Si(111):H (1 H per top Si) + 3.5 HCl/nm², recoil ejection of H from the surface, hydrogen at a depth of 0.20 Å from the slab's highest atom, attached through 1 H–Si bond, recoiling perpendicularly outward, 0 K, 1.15 nm² cell by r2SCAN => bond length d_H–Si to the substrate before the impulse 1.48 angstrom, pre-recoil Bader charge QB of the H that receives the kick -0.62 e